Simulation summary

Within DD-PBE0 on HSE06 geometries, an Al_Si-F_O pair in quartz (SiO₂) (P3₂21, trigonal) (charge -1, spin 1/2, about C1 symmetry, nucleus: F with 1 Al at 1.76 Å, part of the defect, 2.08 Å from the atom with the most spin) (remark: this charge is never the stable one) is found to have a Fermi contact hyperfine constant for ¹⁹F of 1010 MHz, an anisotropic ¹⁹F hyperfine constant b (A∥ = a + 2b) of 213 MHz and a spin density integrated over the atom's Voronoi cell of 0.137 electrons.